First-principles data

| crystal | space group | theory | result |
|---|---|---|---|
| AgPd₆Rh | C2/m, no. 12 | r2SCAN meta-GGA | μ0M 0.34 T; Fermi-level spin polarization -72 % |
| Bi₅Pd₂Sr₅ | C2/m, no. 12 | r2SCAN+rVV10 | average Bader volume of Sr 21.0 Å^3; average Bader volume of Pd 27.6 Å^3; average Bader volume of Bi 43.8 Å^3 |
| FeO₉Sr₃Ta₂ | C2/m, no. 12 | r2SCAN+U | computed minimum direct band gap 1.81 eV; bandgap calculated with spin–orbit coupling (SOC) 1.47 eV |
| Cu₅HfSc₄ | P4/mmm, no. 123 | r2SCAN meta-GGA | wavelength of the reflectance dip 460 nm; minimum reflectance of the dip 30 % |
| Cl₆Cs₂Li₂Sn | C2/m, no. 12 | r2SCAN+rVV10 shifted to the HSE06 gap | lowest photon energy with direct absorption coefficient α_dir ≥ 1 μm⁻¹ 4.46 eV; computed excess of the optical onset over the energy gap 0.25 eV; lowest photon energy with direct absorption coefficient α_dir ≥ 10 μm⁻¹ 4.59 eV; α_direct at λ = 589 nm 0.00 per μm; ideal solar conversion efficiency of a 0.5 micron thick PV cell without phonon-assisted absorption 0.0 % |
| Y2Sc3Pt4 | P21/c | r2SCAN meta-GGA | DOS(EF) (with SOC) 0.60 per eV per atom; cohesive energy including spin-orbit coupling 5.78 eV/atom |
| Br₄CsGeTl | I4mm, no. 107 | r2SCAN+rVV10 | mean Bader charge on cesium atoms 0.85 e; mean Bader charge on thallium atoms 0.73 e; mean Bader charge on germanium atoms 0.99 e; mean Bader charge on bromine atoms -0.64 e |
| C10H18CuN6S2 | P-1 | r2SCAN+rVV10 | formation energy from the elements -0.05 eV/atom |
| Cs2PuBr2Cl4 | I4/mmm | r2SCAN+rVV10 | Pu–Cl nearest-neighbor distance 2.59 angstrom; Pu–Br nearest-neighbor distance 2.74 angstrom; Cs–Cl nearest-neighbor distance 3.75 angstrom |
| CsHKP | P3m1, no. 156 | r2SCAN+rVV10 | volume per atom 29.7 Å3/atom |
| GeMnO₆Sn | P4₂nm, no. 102 | r2SCAN+U | electric field gradient Vzz at Ge -2.59 ×10²¹ V/m²; η of the EFG at Ge 0.28; abs(CQ) for Ge 12.3 MHz; frequency of the uppermost Ge NQR line 2.03 MHz |
| Lu₃Ni₅O₁₂ | Ia3̄d, no. 230 | r2SCAN+U | formation energy from the elements -1.99 eV/atom |
| K2Pd(SeO4)2 | P-1 | r2SCAN shifted to the HSE06 gap | refractive index (589 nm, 24° from c) 1.59; n (λ = 589 nm, E at 24° to b) 1.72; refractive index at 589 nm for light polarized at 31° to a 1.73 |
| NpCl3 | P63/m | r2SCAN+rVV10 | Pugh's ratio B/G 1.89; P-wave velocity VP 3.53 km s⁻¹; sound velocity vT (shear mode) 1.97 km s⁻¹; average speed of sound 2.19 km s⁻¹; Debye temperature (ΘD) 222 K; glass limit of κ_lat 0.48 W m-1 K-1 |
| CrF₆Rb | R3̄, no. 148 | r2SCAN+U | Cr–F nearest-neighbor distance 1.77 angstrom; Rb–F nearest-neighbor distance 2.94 angstrom |
| Ba₃Ca₄Sr | Pmn2₁, no. 31 | r2SCAN meta-GGA | local magnetic moment on Sr -0.04 μB |
| In₂O₈PbPu | Cmmm, no. 65 | r2SCAN meta-GGA | electron DOS mass mde 0.98 m0; NC (300 K) 2.4e+19 cm^-3; ΔE to next CB (same spin) 0.32 eV; mh* 8.9 m0; hole DOS mass mdh 10 m0; effective valence band density of states (300 K) 8.4e+20 cm^-3 |
| I₃La₂O | C2/m, no. 12 | r2SCAN+rVV10 | computed minimum direct band gap 0.98 eV; bandgap calculated with spin–orbit coupling (SOC) 0.79 eV |
| NbTa₆ | R3̄, no. 148 | r2SCAN meta-GGA | Fermi-level density of states 1.24 per eV per atom |
| Y4Rh2Au | R-3m | r2SCAN meta-GGA | spectral reflectance R(λ) at 450 nm 39 %; spectral reflectance R(λ) at 550 nm 47 %; spectral reflectance R(λ) at 633 nm 57 %; spectral reflectance R(λ) at 650 nm 57 % |
| FeGeHf | Pnma, no. 62 | r2SCAN meta-GGA | plasma energy 1.81 eV; r.m.s. Fermi speed 2.71 ×10⁵ m/s; ρ0λ product 45.2 ×10⁻¹⁶ Ω m²; minimum plasma frequency 1.75 eV; maximum Drude plasma frequency 1.84 eV; resistivity–mean free path product along the best axis 42.8 ×10⁻¹⁶ Ω m² |
| NaPtBr5 | C2/c | r2SCAN+rVV10 | mean Bader charge on sodium atoms 0.89 e; mean Bader charge on platinum atoms 0.64 e; mean Bader charge on bromine atoms -0.31 e |
| AgBr₄CsSn | P2₁/m, no. 11 | r2SCAN+rVV10 | Cs 5p orbital occupancy per atom 6.0; occupied Cs 5p band centre relative to the VBM -7.09 eV; Ag 4d orbital occupancy per atom 9.9; occupied Ag 4d band centre relative to the VBM -2.20 eV; Sn 5s orbital occupancy per atom 1.9; occupied Sn 5s band centre relative to the VBM -4.97 eV |
| Co₂CuHf₃ | P4/mmm, no. 123 | r2SCAN meta-GGA | formation energy from the elements -0.30 eV/atom |